Simulation summary

Calculations on Cl incorporated on the Se sublattice (3-fold site) in Sb5Se8 (No. 216) (sublattice concentration 1/32) with BEEF-vdW (remark: doubtful: the cells may differ in a second way, such as a distortion that only some of them made, so their differences needn't come from the stated change) yield a DOS near E_F (about ±0.4 eV) of 0.325 states/eV per atom.
With DFT-PBEsol, we obtain for Mg6Ga2N (111) (No. 225) (film thickness 14.9 Å) a vacuum work function of 3.93 eV.